Computed values

Crystal, Theory, Remark, Reaction enthalpy at 298 K [kJ mol⁻¹], "Reaction entropy ΔSr (298 K, 1 bar) [J/(mol K)]"
gas-phase reaction Ti(NHEt)(NMe2)3 → TiH(NMe2)3 + HN=CHMe, PBE0-D3(BJ), not checked against measurements, 189.2, 159